* orthorhombic SiSe$_2$, W-on-Si substitution, 1 of 16 replaced: SevenNet-l3i5+D3(BJ) (machine-learned potential) substitution energy 1.27 eV
* zirconium titanium carbide Zr$_4$TiC$_5$ in I4/mmm, (110) surface, film thickness 9.2 Å: EV93 DOS within ~0.2 eV of E$_F$ 0.152 states/eV per atom
* barium copper silicide BaCu$_2$Si in Pmmn: r2SCAN+SOC (remark: doubtful: it includes the strain energy of another functional's geometry) ΔE$_f$ -0.29 eV/atom
* barium scandium tungsten oxide Ba$_3$Sc$_2$WO$_9$ in P$\bar{3}$m1, neutral interstitial H, supercell of 30 atoms: DFT-HSE06 calculated energy of the lowest unoccupied state relative to the highest occupied state 0.000 eV
* Ni-Cu-Ag-Zn compound NiCuAg$_5$Zn in Pmmm: MACE-MPA-0 (machine-learned potential) ΔE$_f$ 0.10 eV/atom
* copper hafnium selenide Cu$_2$HfSe$_3$ in P2$_1$/m, two-dimensional crystal, 1-layer: r2SCAN+D3(BJ)-ATM ionization energy 4.93 eV
* α-Sr2CuB2O6, neutral O-site vacancy (site 1 of 3), relative to the pure elements, supercell of 44 atoms: DFT-HSE06 (remark: doubtful: it includes the strain energy of another functional's geometry) formation energy 4.48 eV
* UCo in I213, (110) surface, 8.8 Å film: MACE-MPA-0 (machine-learned potential) surface energy γ 2.13 J/m^2
* Ba-Ag compound Ba$_2$Ag in Pnma, (010) surface, film thickness 7.1 Å: DFT-PBEsol workfunction 2.55 eV
* Ti2V3Mo2 in C2/m: DFT-HSE06 average volume per atom 14.6 Å³ per atom
* RbLiTeCl$_6$ in P312, (11$\bar{2}$0) surface, film thickness 6.6 Å: DFT-PBEsol ionization energy 6.52 eV
* scandium titanium tin nitride Sc$_2$TiSnN in P4/mmm, vanadium-on-Sc substitution, 1 of 12 replaced: DFT-r2SCAN (remark: doubtful) DOS within ~0.4 eV of E$_F$ 0.585 states/eV per atom, total magnetization of the cell 6.812 Bohr magnetons
* K$_2$MgH$_4$Cr$_2$O$_{10}$ in P$\bar{1}$, Ta-on-Cr substitution, 1 of 6 replaced: DFT-HSE06 calculated largest energy gap near the Fermi level 2.415 eV, calculated energy of the lowest unoccupied state relative to the highest occupied state 2.037 eV, total magnetization of the cell 1 Bohr magnetons, largest on-site spin moment 0.820 Bohr magnetons
* Ru-Al-Ga compound Ru$_2$Al$_3$Ga in C2: TM energy relative to the composition-weighted average of RuAl$_2$ and RuGa$_2$ in their Fddd forms -5.234 meV atom⁻¹
* Ag-In compound AgIn$_4$ in I4/m, (100) surface, film thickness 6.9 Å: DFT-r2SCAN (remark: doubtful) DOS within ~0.2 eV of E$_F$ 0.443 states/eV per atom
* Mg6Y2Zr in P6/mmm, neutral Mg vacancy, 27-atom cell, from the pure elements: PET-OMat-S (machine-learned potential) formation energy 1.26 eV
* indium aluminum arsenide In$_5$Al$_3$As$_8$ in Cm: DFT-PBEsol a 27.45 angstrom, cell parameter along the b axis 4.193 angstrom, c 7.253 angstrom
* SrAl$_2$Ge$_2$O$_8$ in P$\bar{3}$, S-on-O substitution (2-fold site), 1 of 24 replaced: optB86b-vdW calculated largest energy gap near the Fermi level 2.619 eV, calculated energy of the lowest unoccupied state relative to the highest occupied state 2.619 eV
* zirconium nickel germanide ZrNi$_3$Ge$_2$ in P6$_3$/mmc: r2SCAN+rVV10 (remark: doubtful: it includes the strain energy of another functional's geometry) ΔE$_f$ -0.54 eV/atom
* silver thallium sulfide AgTlS$_2$ in C2/m: DFT-PBEsol average volume per atom 19.9 Å³ per atom
* hafnium sulfide Hf$_2$S in P6$_3$/mmc, (11$\bar{2}$0) surface, film thickness 6.7 Å: DFT-r2SCAN average nearest-neighbor distance 2.573 angstrom, height difference between the highest and lowest nuclei in the film 5.396 angstrom, minimum atomic pair distance r$_{min}$ 2.543 angstrom
* V2Ir3Al in P4/mmm, Sn substituting for Al, 1 in 4: DFT-PBEsol substitution energy 2.22 eV
* Cd$_2$HgSeTe$_2$ in Cmc2$_1$: TM electron band mass 0.04 m0
* fluorite-type VH$_2$, Sn-on-vanadium substitution, 1 of 16 replaced: PET-OMat-S (machine-learned potential) substitution energy 4.21 eV